Simulation summary

optB88-vdW//r²SCAN+rVV10 run on bare W(110), reaction Ta(NtBu)(NMe2)3 → Ta(NtBu)(NMe2)2* + NMe2* (Ta(NtBu)(NMe2)3 = (tert-butylimido)tris(dimethylamido)tantalum) at a full inhibitor layer of butanethiol (bound by BuSH → C4H9S* + ½ H2; 6.1 per nm²), 1.48 nm² cell (remark: not checked against measurements; from a constrained structure, not a true saddle) finished: transition-state level, with the zero of energy at the separated reactants = 8.13 eV, Ea from the adsorbed state = 8.94 eV, shift of the transition-state energy by the inhibitor, inhibited less uninhibited surface, each at its best site = 11.85 eV
r²SCAN+rVV10 run on bare Cu(111), reaction [C2H3O2]* + Ru(PhEt)(Et-chd) → [C2H3O2]Ru(PhEt)* + Et-chd (Ru(PhEt)(Et-chd) = (1-ethyl-1,4-cyclohexadiene)(ethylbenzene)ruthenium) at a full inhibitor layer of acetic acid (bound by AcOH → C2H3O2* + ½ H2; 6.7 per nm²), less one molecule per cell,, 1.48 nm² cell (remark: not checked against measurements; from a constrained structure, not a true saddle; the products lie above the transition state) finished: transition-state level, with the zero of energy at the separated reactants = 0.76 eV
transition-state theory on r²SCAN+rVV10 run on Mo(110), with half a layer of O in threefold hollows (2×1), reaction Hf(NMe2)4 → C8H23HfN4* + H* (by C-H scission, on the surface's metal atoms; Hf(NMe2)4 = tetrakis(dimethylamido)hafnium) at a full inhibitor layer of butanethiol (bound by BuSH → C4H9S* + ½ H2; 5.0 per nm²), 1.82 nm² cell, gas at 10 Pa (remark: not checked against measurements; a higher saddle may lie on the way; a product has no bond to the surface, and might desorb; an unconfirmed saddle; its electronic state is in doubt; with estimated vibrations) finished: lg(r_net / s⁻¹) per site, competing pathways excluded, T = 150 °C = -46.8, lg(r_net / s⁻¹) per site, competing pathways excluded, T = 250 °C = -39.3, lg(r_net / s⁻¹) per site, competing pathways excluded, T = 350 °C = -34.1
transition-state theory on ωB97M-V//r²SCAN+rVV10 run on methylated amorphous SiO2 (a model of SiOCH), with 2.8 Si-CH3 and 1.4 OH per nm², carrying the product of O-H* + Mo(NMe2)4 → O-Mo(NMe2)3* + HNMe2, reaction Mo(NMe2)3* + H2 → MoH(NMe2)2* + HNMe2, 1.45 nm² slab cell, gas phase at 10 Pa (remark: not checked against measurements; a bond of the adsorbed molecule is much longer than in the gas; a structure isn't fully relaxed; one patch of a glass that a learned potential made; the reference surface isn't in its lowest form; the reference surface relaxed to a lower form; the slab may have a lower form) finished: lg(r_net / s⁻¹) per site, competing pathways excluded, T = 150 °C = -10.4, lg(r_net / s⁻¹) per site, competing pathways excluded, T = 250 °C = -8.0, lg(r_net / s⁻¹) per site, competing pathways excluded, T = 350 °C = -6.4, lg(r_net / s⁻¹) per site, competing pathways excluded, T = 450 °C = -5.3